{"formula": "In₄BP₅", "sg": "R3m, No. 160", "xc": "DFT-PBEsol", "density of states within about 0.2 eV of the Fermi energy [states/eV per atom]": 0.035}
{"formula": "Te₃SeO₈", "sg": "C2, No. 5", "case": "at 2 GPa", "xc": "PET-MAD-S 1.6 (machine-learned potential)", "lowest zone-center optical phonon frequency (negative if imaginary) [cm⁻¹]": 66.93}
{"formula": "InAu₂Sb", "sg": "Pm, No. 6", "case": "-1.5% uniaxial strain along [010]", "xc": "DFT (r2SCAN)", "density of states within about 0.2 eV of the Fermi energy [states/eV per atom]": 0.381, "mean Fermi velocity ⟨v_F⟩ [10⁵ m/s]": 9.428, "E_strained − E_unstrained [meV atom⁻¹]": 0.642, "uniaxial stress (tension positive) [GPa]": -0.588}
{"formula": "Ti₂Ge₃C₅", "sg": "P3m1, No. 156", "case": "on the lattice of Ti2Si3C5", "xc": "DFT-PBEsol", "theoretical minimum direct energy gap [eV]": 1.371}